| formula | case | theory | remark | result |
|---|---|---|---|---|
| interstitial carbon close to the interface of SiO2 with the (1-100) face of 4H-SiC | 0.6 Å into the amorphous SiO2 from interface 2, bonded to 1 C + 1 O at charge +2, bonded to 1 C + 2 Si at charge -2 | HSE06 | one site in one model; this method missed its lab check | isotropic C-13 hyperfine coupling of the atom with the most spin at charge state -1 71.6 MHz |
| interstitial O near the interface of Al2O3 on 4H-SiC(0001) | 5.0 Å into the 4H-SiC from interface 2, the C face, (000-1), of 4H-SiC against Al2O3, bonded to 1 C + 2 Si at charge +2, bonded to 3 Si at charge -2 | HSE06 | one site in one model; this method missed its lab check | isotropic C-13 hyperfine coupling of the atom with the most spin at charge state +1 78.3 MHz |